DFT results

Y2AgNi3Ge4 in C222, Hf substituting for Y, 1 in 6
functional: HSE06
substitution energy: 1.46 eV